{"compound": "the gas-phase addition MoO2F2 + H2 → Mo(OH)2F2", "method": "ωB97M-V//ωB97X-D3(BJ)", "remark": "not checked against measurements", "activation enthalpy at 298 K (from separated reactants, singlet path) [kJ/mol]": 204.6}
{"compound": "substitutional Rh on the Ti site in amorphous Ti38B25N37", "system": "mean over sites", "method": "PBEsol on r2SCAN geometries", "remark": "not checked against measurements; a learned potential made the glass; sites were chosen for an easy hop of the host's atom", "barrier to hop into a neighbouring Ti vacancy [eV]": 1.44}
{"compound": "isolated Rb⁰–Nb⁰ atom pair", "system": "lowest electronic state found, head-on collision, by centre-of-mass energy", "method": "scalar-relativistic ωB97M-V", "remark": "not checked against measurements", "distance of closest approach (at 1 eV) [Å]": 2.268, "distance of closest approach (at 3 eV) [Å]": 2.028, "distance of closest approach (at 10 eV) [Å]": 1.748, "distance of closest approach (at 30 eV) [Å]": 1.476, "distance of closest approach (at 100 eV) [Å]": 1.173, "distance of closest approach (at 300 eV) [Å]": 0.906}
{"compound": "gaseous SbOBr2", "system": "name: dibromooxoantimony", "method": "PBE0-D3(BJ)//ωB97X-D3(BJ)", "remark": "not checked against measurements", "adiabatic ionization energy (the cation is rearranged) [eV]": 8.81, "vertical electron affinity [eV]": 3.51, "adiabatic electron affinity [eV]": 3.98, "anion vertical detachment energy [eV]": 4.21}
{"compound": "a-Al2O3 with F coverage of 7.2 nm⁻²", "system": "Cl atom (in Cl3Hf; bonded to Hf; Cl-Hf 2.32 Å; one of 2 alike) of reacted HfCl4 (split into Cl3Hf (on F and O) and Cl (on Al)), coverage 0.90 per nm²", "method": "HSE06 ΔSCF on r2SCAN+rVV10 geometries", "remark": "its lab check passed, but had no case like this; one small patch, and a learned potential made the glass; the surface is metastable, as it has a lower form; other products may be lower", "core-level Cl 2p3/2 binding energy (from the vacuum level of the adsorbate-free surface, calibrated to one measured line) [eV]": 205.07}
{"compound": "non-crystalline SiCN hydrogenated to 39 at.% H (cell formula Si36N22C28H54)", "system": "reaction Si-H + HF → Si-F + H2 of one molecule with one Si-H bond, at one 1.5 Å bond picked as typical, with the attacked Si bonded to 1 H, 1 N and 2 C, and the leaving H to 1 Si, at the transition state", "method": "r2SCAN+rVV10", "remark": "the glass is a bond-switching model", "Bader charge of the attacked Si [e]": 2.82, "Bader charge of the leaving H [e]": -0.29, "Bader charge of the molecule's F [e]": -0.79, "Bader charge of the transferred H [e]": 0.25}
{"compound": "missing oxygen atom in amorphous In-Ga-Zn oxide with In, Ga and Zn in the atomic ratio 1:1:4", "system": "mean over sites", "method": "DD-PBE0", "remark": "a learned potential made the glass; not checked against measurements; some of its traps are shallow in r2SCAN, and may ionise in a larger cell", "transition level below conduction band (+2/0) [eV]": 0.36, "transition level below conduction band (+2/0, after any downhill hop at each charge) [eV]": 0.23, "transition level below conduction band (+2/0, with both charges kept at one site) [eV]": 0.56}
{"compound": "amorphous HfO2 with 6.7 OH per nm²", "system": "C atom (bonded to H and 2 O) of intact adsorbed HCOOH, coverage 0.84 per nm²", "method": "HSE06 ΔSCF on r2SCAN+rVV10 geometries", "remark": "not checked against measurements; one small patch, and a learned potential made the glass; at best metastable, as a reacted form is lower; less sure, as electrons probably drifted into a level that the hole pulls down", "core-level C 1s binding-energy shift (relative to C bonded to H and 2 O in gaseous HCOOH) [eV]": -1.71}
{"compound": "Ir", "space_group": "Fm-3m", "system": "interstitial S, under 1 bar of S2, if no compound forms", "method": "PBEsol on rescaled r2SCAN geometries", "remark": "not checked against measurements; the small cell strains the interstitial, raising its energy", "log10 of the solubility in S atoms per host atom (100 °C)": -63.0, "log10 of the solubility in S atoms per host atom (400 °C)": -37.3, "log10 of the solubility in S atoms per host atom (800 °C)": -25.4}
{"compound": "reaction Ir(C2H4)2(Cp)* + H* → Ir(C2H4)2* + CpH* on Si-terminated IrSi(011) (axes b < a < c)", "method": "harmonic transition-state theory on r2SCAN+rVV10//rev-vdW-DF2", "remark": "the same calculation in rev-vdW-DF2 missed its lab check on barriers; an adsorbed state has a lower form, perhaps behind a barrier; the path may rise further; only an estimate, as no saddle converged", "log10 of the forward rate constant in s⁻¹ (200 °C, per site at unit coverages)": 0.5, "log10 of the forward rate constant in s⁻¹ (300 °C, per site at unit coverages)": 2.8, "log10 of the forward rate constant in s⁻¹ (400 °C, per site at unit coverages)": 4.4}
{"compound": "isolated Mn⁰–Re⁰ atom pair", "system": "lowest electronic state found, relative to the separate atoms", "method": "scalar-relativistic ωB97M-V", "remark": "not checked against measurements; lacks spin-orbit coupling, which matters here", "interaction energy (1.6 Å apart) [eV]": 5.195, "interaction energy (1.8 Å apart) [eV]": 2.674, "interaction energy (2 Å apart) [eV]": 1.341, "interaction energy (2.2 Å apart) [eV]": 0.591}
{"compound": "β-Si3N4", "space_group": "P63/m", "system": "Fe on Si's site, charge -1, spin 5/2, about Cs symmetry, nucleus: N with 2 Si at 1.68 Å and 1 Fe at 1.90 Å, 1.9 Å from the atom with the most spin", "method": "HSE06", "principal ¹⁴N hyperfine value (smallest in size) [MHz]": 3.66, "principal ¹⁴N hyperfine value (middle in size) [MHz]": 5.71, "principal ¹⁴N hyperfine value (largest in size) [MHz]": 7.27, "core-polarization part of the isotropic ¹⁴N hyperfine coupling [MHz]": -1.60}